SiH4 on the Si-terminated CoSi2(111) surface with a precoverage of 3.4 EtCp per nm², slab area 1.49 × 10⁻¹⁴ cm² per cell
functional: RPBE//rev-vdW-DF2
remark: the same calculation in rev-vdW-DF2 missed its lab check on clean surfaces; the layer has a lower arrangement that the search missed; the clean surface's cell may differ in width
adsorption energy difference from the bare surface (positive if weaker): 0.07 eV

otherwise adsorbate-free GaSb(110) surface, reaction C2H5* → H* + C2H4(g) (β-hydride elimination; the group's β H atom goes to a surface Sb atom that is three or more bonds from its site) at two bonded surface atoms (Ga-C2H5 and bare Sb), slab model with a 1.58 nm² lateral cell
functional: RPBE//r2SCAN+rVV10
remark: not checked against measurements
ΔE to the non-interacting products (reaction energy): 1.56 eV
reaction energy to the separated products at the best site found: 0.99 eV
pre-desorption reaction energy (to adsorbed products): 1.92 eV
ΔE_des of the gaseous product: -0.36 eV

low-density a-InGaZnO4 (ρ = 4.75 g/cm³), O atom (neighbours Ga at 1.84 Å (which has 4 O), In at 2.11 Å (6 O), In at 2.20 Å (5 O)), melt-quench model no. 7, without defects, 1 eV smearing, energy calibration from the experimental ZnO peak position
functional: r2SCAN with a full core hole
remark: not checked against measurements; a learned potential made the glass
O K-edge absorption cross section at the 1st of 3 peaks: 1.22 Mb
absolute height of the 2nd of 3 peaks in the oxygen K-edge absorption spectrum: 0.72 Mb
oxygen K-edge X-ray absorption cross section at peak 3 of 3: 0.52 Mb

gaseous Co(OAc)3, name: tris(acetato)cobalt
functional: ωB97M-V without VV10//ωB97X-D3(BJ)
remark: not checked against measurements
mean static electronic polarizability volume α′: 17.8 Å3